Computed values

Calculations on C on the B site adjacent to H in an interstitial position (C_B–Hᵢ) in h-boron nitride (at the measured lattice, charge +1, spin 1/2, about C3v symmetry, nucleus: B with 3 N at 1.44 to 1.46 Å, 4.59 Å from the atom with the most spin, mean of 3 alike) with HSE06 hybrid DFT (remark: this charge is never the stable one; in a test radical the isotropic part was over 25% off the all-electron value) yield an isotropic hyperfine parameter a for ¹¹B of -1.50 MHz and an axial part b of the boron-11 hyperfine tensor (where A∥ = a + 2b) of 0.36 MHz.